Simulation summary

Bis(cyclopentadienyl)dihydridomolybdenum adsorbed on a full inhibitor layer of (dimethylamino)trimethylsilane (bound by SiMe3(NMe2) + H* → SiC3H9* + C2H7N; 2.7 per nm²), less one molecule per cell, on OH-terminated amorphous Al2O3 (7.2 OH nm⁻²) (1.11 nm² cell) was studied in transition-state theory on optB88-vdW//r2SCAN+rVV10 (remark: not checked against measurements; one patch of a glass that a learned potential made; the slab has a lower form; with estimated vibrations), where its Arrhenius activation energy of molecular desorption (250 °C) equals 0.97 eV, its log10 of the rate constant of molecular desorption in s⁻¹ (150 °C) equals 5.5, its log10 of the rate constant of molecular desorption in s⁻¹ (250 °C) equals 7.7 and its log10 of the rate constant of molecular desorption in s⁻¹ (350 °C) equals 9.2. H2O adsorbed on a full inhibitor layer of ethanol (bound by EtOH + OH* → C2H5O* + H2O; 5.9 per nm²) on amorphous HfO2 with 6.7 OH per nm² (1.19 nm² cell) was studied in transition-state theory on r2SCAN+rVV10 (remark: this method missed its lab check on layers' densities and losses; one patch of a glass that a learned potential made; the reference surface relaxed to a lower form), where its Arrhenius activation energy of molecular desorption (250 °C) equals 1.02 eV, its log10 of the prefactor of molecular desorption in s⁻¹ (250 °C) equals 16.6, its log10 of the rate constant of molecular desorption in s⁻¹ (150 °C) equals 4.4, its log10 of the rate constant of molecular desorption in s⁻¹ (250 °C) equals 6.7, its log10 of the rate constant of molecular desorption in s⁻¹ (350 °C) equals 8.3 and its log10 of the rate constant of molecular desorption in s⁻¹ (450 °C) equals 9.4. MoCl5 adsorbed on a full inhibitor layer of butylphosphonic acid (bound by BuPO3H2 + OH* → PC4H10O3* + H2O; 3.4 per nm²) on amorphous TiO2 with 4.1 OH per nm² (1.46 nm² cell) was studied in transition-state theory on HSE06-D3(BJ)//r2SCAN+rVV10 (remark: not checked against measurements; one patch of a glass that a learned potential made; with estimated vibrations), where its Arrhenius activation energy of molecular desorption (400 °C) equals 0.76 eV, its log10 of the rate constant of molecular desorption in s⁻¹ (250 °C) equals 9.2, its log10 of the rate constant of molecular desorption in s⁻¹ (400 °C) equals 10.9 and its log10 of the rate constant of molecular desorption in s⁻¹ (550 °C) equals 11.9. Within transition-state theory on optB88-vdW//r2SCAN+rVV10, WOCl4 adsorbed on bare TiN(100) (1.16 nm² cell) (remark: not checked against measurements) is found to have a Arrhenius activation energy of molecular desorption (250 °C) of 4.52 eV, a log10 of the rate constant of molecular desorption in s⁻¹ (150 °C) of -35.3, a log10 of the rate constant of molecular desorption in s⁻¹ (250 °C) of -24.9, a log10 of the rate constant of molecular desorption in s⁻¹ (350 °C) of -18.0 and a log10 of the rate constant of molecular desorption in s⁻¹ (450 °C) of -13.0. MoO2Cl2 adsorbed on bare cubic TaN(100), distorted (1.54 nm² cell) was studied in transition-state theory on rev-vdW-DF2//r2SCAN+rVV10 (remark: not checked against measurements; its electronic state is in doubt; the ideal slab's distortion is peculiar to this cell), where its Arrhenius activation energy of molecular desorption (250 °C) equals 5.71 eV, its log10 of the rate constant of molecular desorption in s⁻¹ (150 °C) equals -48.5, its log10 of the rate constant of molecular desorption in s⁻¹ (250 °C) equals -35.4, its log10 of the rate constant of molecular desorption in s⁻¹ (350 °C) equals -26.6 and its log10 of the rate constant of molecular desorption in s⁻¹ (450 °C) equals -20.3. Dicarbonyl(methylcyclopentadienyl)(nitrosyl)molybdenum adsorbed on a full inhibitor layer of acetylacetone (enol) (bound by Hacac → C5H7O2* + ½ H2; 2.7 per nm²), less one molecule per cell, on clean tungsten (110) surface (1.48 nm² cell) was studied in transition-state theory on optB88-vdW//r2SCAN+rVV10 (remark: not checked against measurements; the adsorbed molecule has taken so much charge that it has all but reacted; with estimated vibrations), where its Arrhenius activation energy of molecular desorption (250 °C) equals 5.71 eV, its log10 of the rate constant of molecular desorption in s⁻¹ (150 °C) equals -46.0, its log10 of the rate constant of molecular desorption in s⁻¹ (250 °C) equals -32.9 and its log10 of the rate constant of molecular desorption in s⁻¹ (350 °C) equals -24.1. Within transition-state theory on optB88-vdW//r2SCAN+rVV10, pivalic acid adsorbed on methylated amorphous SiO2 as a model for SiOCH, with 2.8 Si–CH3 nm⁻² and 1.4 OH nm⁻² (1.45 nm² cell) (remark: not checked against measurements; one patch of a glass that a learned potential made; the slab may have a lower form) is found to have a Arrhenius activation energy of molecular desorption (250 °C) of 0.94 eV, a log10 of the rate constant of molecular desorption in s⁻¹ (150 °C) of 6.4, a log10 of the rate constant of molecular desorption in s⁻¹ (250 °C) of 8.6, a log10 of the rate constant of molecular desorption in s⁻¹ (350 °C) of 10.0 and a log10 of the rate constant of molecular desorption in s⁻¹ (450 °C) of 11.0. (dimethylamino)trimethylsilane adsorbed on beta-Si3N4 (0001) with 6.0 OH and 6.0 NH groups per nm² (1.50 nm² cell) was studied in transition-state theory on HSE06-D3(BJ)//r2SCAN+rVV10 (remark: not checked against measurements; the slab has a lower form), where its Arrhenius activation energy of molecular desorption (250 °C) equals 0.91 eV, its log10 of the rate constant of molecular desorption in s⁻¹ (150 °C) equals 6.8, its log10 of the rate constant of molecular desorption in s⁻¹ (250 °C) equals 8.9, its log10 of the rate constant of molecular desorption in s⁻¹ (350 °C) equals 10.3 and its log10 of the rate constant of molecular desorption in s⁻¹ (450 °C) equals 11.3. Within transition-state theory on optB88-vdW//r2SCAN+rVV10, (ethylcyclopentadienyl)(pyrrolyl)ruthenium adsorbed on a full inhibitor layer of aniline (bound by aniline → C6H6N* + ½ H2; 1.9 per nm²) on clean ruthenium (0001) surface (1.57 nm² cell) (remark: not checked against measurements; the inhibitors move aside, over an unknown barrier; with estimated vibrations) is found to have a Arrhenius activation energy of molecular desorption (250 °C) of 1.83 eV, a log10 of the rate constant of molecular desorption in s⁻¹ (150 °C) of -3.5, a log10 of the rate constant of molecular desorption in s⁻¹ (250 °C) of 0.7 and a log10 of the rate constant of molecular desorption in s⁻¹ (350 °C) of 3.6. (cyclopentadienyl)trimethoxohafnium adsorbed on OH-terminated a-WO3 (4.1 OH/nm²) as a model for tungsten native oxide (1.46 nm² cell) was studied in transition-state theory on rev-vdW-DF2//r2SCAN+rVV10 (remark: not checked against measurements; a structure isn't fully relaxed; one patch of a glass that a learned potential made; the adsorbed molecule has a nearly broken bond), where its Arrhenius activation energy of molecular desorption (250 °C) equals 1.50 eV, its log10 of the rate constant of molecular desorption in s⁻¹ (150 °C) equals 4.9, its log10 of the rate constant of molecular desorption in s⁻¹ (250 °C) equals 8.4, its log10 of the rate constant of molecular desorption in s⁻¹ (350 °C) equals 10.7 and its log10 of the rate constant of molecular desorption in s⁻¹ (450 °C) equals 12.3. MoCl5 adsorbed on a full inhibitor layer of butanethiol (bound by BuSH → C4H9S* + ½ H2; 6.1 per nm²), less one molecule per cell, on bare Cu(111) (1.48 nm² cell) was studied in transition-state theory on rev-vdW-DF2//r2SCAN+rVV10 (remark: not checked against measurements; each molecule is taken to wait as the bound ion; it binds more strongly between the inhibitors; the adsorbed precursor is ionized, so this holds only at about one per cell; with estimated vibrations), where its Arrhenius activation energy of molecular desorption (400 °C) equals 1.23 eV, its log10 of the rate constant of molecular desorption in s⁻¹ (250 °C) equals 4.9, its log10 of the rate constant of molecular desorption in s⁻¹ (400 °C) equals 7.6 and its log10 of the rate constant of molecular desorption in s⁻¹ (550 °C) equals 9.3. Within transition-state theory on r2SCAN+rVV10, MoCl5 adsorbed on a full inhibitor layer of 1-hexyne (bound by BuCCH → C6H9* + ½ H2; 5.9 per nm²) on clean molybdenum (110) surface (1.54 nm² cell) (remark: not checked against measurements; the adsorbed precursor is ionized, so this holds only at about one per cell; with estimated vibrations) is found to have a Arrhenius activation energy of molecular desorption (400 °C) of 0.98 eV, a log10 of the prefactor of molecular desorption in s⁻¹ (400 °C) of 16.8, a log10 of the rate constant of molecular desorption in s⁻¹ (250 °C) of 7.4, a log10 of the rate constant of molecular desorption in s⁻¹ (400 °C) of 9.5 and a log10 of the rate constant of molecular desorption in s⁻¹ (550 °C) of 10.9. Tetrakis(dimethylamido)hafnium adsorbed on a full inhibitor layer of bis(dimethylamino)dimethylsilane (bound by SiMe2(NMe2)2 + H* → SiC4H12N* + C2H7N; 1.4 per nm²) on Cu2O(100) surface bearing 5.6 bridging OH groups per nm², representing the native oxide of copper (1.43 nm² cell) was studied in transition-state theory on r2SCAN+rVV10 (remark: not checked against measurements; with estimated vibrations), where its Arrhenius activation energy of molecular desorption (250 °C) equals 0.92 eV, its log10 of the prefactor of molecular desorption in s⁻¹ (250 °C) equals 19.1, its log10 of the rate constant of molecular desorption in s⁻¹ (150 °C) equals 8.1, its log10 of the rate constant of molecular desorption in s⁻¹ (250 °C) equals 10.2 and its log10 of the rate constant of molecular desorption in s⁻¹ (350 °C) equals 11.6. Within transition-state theory on optB88-vdW//r2SCAN+rVV10, bis(ethylcyclopentadienyl)ruthenium adsorbed on a full inhibitor layer of aniline (bound by aniline + OH* → C6H6N* + H2O; 3.9 per nm²), less one molecule per cell, on OH-terminated amorphous Ta2O5 (4.7 OH nm⁻²) (1.27 nm² cell) (remark: not checked against measurements; crowded by its periodic images; one patch of a glass that a learned potential made; the slab has a lower form; with estimated vibrations) is found to have a Arrhenius activation energy of molecular desorption (250 °C) of 0.83 eV, a log10 of the rate constant of molecular desorption in s⁻¹ (150 °C) of 8.4, a log10 of the rate constant of molecular desorption in s⁻¹ (250 °C) of 10.3 and a log10 of the rate constant of molecular desorption in s⁻¹ (350 °C) of 11.5. Within transition-state theory on optB88-vdW//r2SCAN+rVV10, tetrakis(dimethylamido)hafnium adsorbed on a full inhibitor layer of butanethiol (bound by BuSH + OH* → C4H9S* + H2O; 4.1 per nm²), less one molecule per cell, on amorphous MoO3 with 4.1 OH per nm² (a model of molybdenum's native oxide) (1.46 nm² cell) (remark: not checked against measurements; one patch of a glass that a learned potential made; with estimated vibrations) is found to have a Arrhenius activation energy of molecular desorption (250 °C) of 1.23 eV, a log10 of the rate constant of molecular desorption in s⁻¹ (150 °C) of 4.4, a log10 of the rate constant of molecular desorption in s⁻¹ (250 °C) of 7.2 and a log10 of the rate constant of molecular desorption in s⁻¹ (350 °C) of 9.1. Tetrakis(dimethylamido)zirconium adsorbed on a full inhibitor layer of acetic acid (bound by AcOH + OH* → C2H3O2* + H2O; 4.5 per nm²), less one molecule per cell, on hydroxylated monoclinic ZrO2(-111), with 4.5 bridging OH per nm² (1.33 nm² cell) was studied in transition-state theory on r2SCAN+rVV10 (remark: not checked against measurements; with estimated vibrations), where its Arrhenius activation energy of molecular desorption (250 °C) equals 1.08 eV, its log10 of the prefactor of molecular desorption in s⁻¹ (250 °C) equals 22.3, its log10 of the rate constant of molecular desorption in s⁻¹ (150 °C) equals 9.4 and its log10 of the rate constant of molecular desorption in s⁻¹ (250 °C) equals 11.9. Within transition-state theory on r2SCAN+rVV10, RuO4 adsorbed on hydroxylated (0001) surface of wurtzite ZnO with 5.6 bridging OH groups per nm² (1.08 nm² cell) (remark: not checked against measurements; includes a rearrangement of the surface; the polar slab has an unscreened field) is found to have a Arrhenius activation energy of molecular desorption (250 °C) of 1.07 eV, a log10 of the prefactor of molecular desorption in s⁻¹ (250 °C) of 17.3, a log10 of the rate constant of molecular desorption in s⁻¹ (150 °C) of 4.5, a log10 of the rate constant of molecular desorption in s⁻¹ (250 °C) of 6.9, a log10 of the rate constant of molecular desorption in s⁻¹ (350 °C) of 8.6 and a log10 of the rate constant of molecular desorption in s⁻¹ (450 °C) of 9.8.